Calculated properties

A surface Zr atom (bonded to 6 O, and to Xe of the adsorbate; 1.2 Å below the adsorbate-free surface's top heavy atom) beside reacted XeF2 (split into Xe (on Zr) and 2 × F (on Zr)) on bare monoclinic ZrO2(-111) (coverage 0.75 per nm²) was studied in HSE06 ΔSCF on r²SCAN+rVV10 geometries (remark: its lab check passed, but had no case like this; other products may be lower; less sure for a transition metal in a compound), where its Zr 3d5/2 core-level shift with respect to the substrate line equals 0.13 eV.